Simulation summary

At the GGA-PBE level, gallium phosphate(110) [C222_1, #20] (9.9 Å film) shows an electron affinity of 3.9 eV.
According to PW91, a substitutional Nb impurity at the Ti site in ordered Hf0.5Ti0.5O2 [P2_1, #4] (12.5% Nb) has a total spin moment ms of the cell of 1 Bohr magnetons and a largest on-site spin moment of 0.177 Bohr magnetons.
At the GLLB-SC level, a (100) film of SiO2 (about 8 Å thick, with S for the outermost O) shows a calculated minimum direct energy gap of 7.651 eV.
According to GGA-PBEsol, N substituting for O (next to 1 W) in WMoO6 [P4cc] (1 in 24) has an energy of substitution of 4.8 eV.
At the r2SCAN meta-GGA level, a substitutional Nb impurity at the Ta site (next to 2 Ta and 6 W) in TaW [P2/m, #10] (1 in 16) shows an a of 2.810 Å, a lattice constant b of 4.571 Å, a lattice constant c of 10.51 Å, a ⟨d⟩ from the doped site to its 8 NNs of 2.782 Å and a relative change in volume per atom of -0.014 %.
At the r2SCAN meta-GGA level, a sheet of ordered GaSe0.625S0.375 shows an ionization energy of 6.2 eV.
According to GGA-PBEsol, PtInAl [I-4m2, #119] (under +3.6% of biaxial strain in the (001) plane) has a density of states N(E) averaged over approximately EF ± 0.4 eV of 0.392 states/eV per atom.
At the rVV10 level, PdTaNbSe6 [Cm, #8] shows an a of 12.67 Å, a lattice constant b of 3.427 Å and a lattice constant c of 10.65 Å.
At the GGA-PBE level, bismuth oxyselenide(101) [I4/mmm, #139] (3.7 Å film) shows a calculated minimum direct energy gap of 1.913 eV.
At the PET-MAD-S 1.6 (machine-learned potential) level, Nb4P4SeS3 [C2, #5] shows a Voigt–Reuss–Hill shear modulus of 67.05 GPa, a Young's modulus E in the Hill approximation of 171.9 GPa, a maximum zone-centre vibrational frequency of the computational cell of 372.5 cm^-1, a mixing enthalpy with respect to Immm NbPSe and Immm NbPS of 7.891 meV atom⁻¹, a Voigt-Reuss-Hill Poisson ratio ν_VRH of 0.282 and a longitudinal sound velocity vl (polycrystalline) of 6.279 km s⁻¹.
According to r2SCAN meta-GGA, Th2Ag(101) [I4/mcm, #140] (11.3 Å film) has a surface energy γ of 1.3 J/m^2.
At the SCAN level, Bi substituting for Ge (site 2 of 7) in Ge7C [P3m1] (3.57% Bi) shows a density of states N(E) averaged over approximately EF ± 0.4 eV of 0.146 states/eV per atom.
At the PBE+D3(BJ) level, a sheet of Sb4Se3Te3 [Pm] (1 layer) (remark: doubtful) shows an ionization energy of 4.7 eV.
According to PBE+D3(BJ), neutral interstitial Zr in ZrSSe [P6_3mc, #186] (24-atom cell, from the pure elements) has an energy of formation of -4.1 eV.
At the optB88-vdW level, CsK3Li2La2Cl12 [P-4m2, #115] (remark: doubtful) shows an electron band mass of 5.19 mₑ.
At the PET-OMat-S (machine-learned potential) level, Si substituting for Al in RuCuAl2 [P4/mmm] (1 in 16) shows an energy of substitution of 0.7 eV.
At the PBE+D3(BJ) level, a substitutional Cd impurity at the Ga site (site 3 of 3) in In4Ga3AlN8 [Pm, #6] (1 in 6) shows a calculated width of the largest electronic gap close to EF of 0.465 eV and a calculated E_LUMO − E_HOMO of 0.000 eV.
According to GGA-PBEsol, beta-Ge3N4 [P63/m] has a V/N of 12 Å³ per atom.
At the GGA-PBEsol level, a substitutional Te impurity at the I site in Ba2AgO6I [Fm-3m, #225] (1 in 4) shows an energy of substitution of -1.8 eV.
At the GGA-PBE level, a substitutional C impurity at the N site (site 4 of 4) in Si2GeN4 [P2_1/m, #11] (1 in 16) (remark: doubtful) shows an energy of substitution of 3.3 eV.
According to PET-OMAD-S (machine-learned potential), anti-CdCl2-type diyttrium carbide(11-20) (9.0 Å film) has a surface energy γ of 1.2 J/m^2.
According to GGA-PBE, CdHgSSe(11-20) [R3m, #160] (8.5 Å film) has a calculated minimum direct energy gap of 1.084 eV.
According to MACE-MPA-0 (machine-learned potential), bcc chromium(001) (9.9 Å film) has a surface energy γ of 3.4 J/m^2. As measured, Cr (Im-3m) has a mean surface energy of 2.3 J/m² (at the melting point).
According to DFT-LDA, the (11-20) surface of MnBi [P63/mmc] (6.5 Å film) has an E_vac − EF of 4.3 eV.